We ran r2SCAN molecular dynamics on the recoil ejection of F from the surface of m-HfO₂(-111) fluorinated to 18.3 F atoms/nm² (8.179 eV recoil of the topmost F atom (1 F-Hf bond to the surface) at 25° to the outward normal, random open azimuth, 1.31 nm² supercell, 0 K, one trajectory) and found that its normal kinetic energy of the F atom at 7.25 fs is 4.98 eV, its normal kinetic energy of the F atom at 14.62 fs is 3.43 eV, its normal kinetic energy of the F atom at 23.4 fs is 2.40 eV, its normal kinetic energy of the F atom at 35.52 fs is 1.72 eV and its normal kinetic energy of the F atom at 47.24 fs is 1.41 eV.